DFT results

As4 Ba3 Si2 [C2/c]
functional: r²SCAN+rVV10
VB1–VB2 splitting: 0.06 eV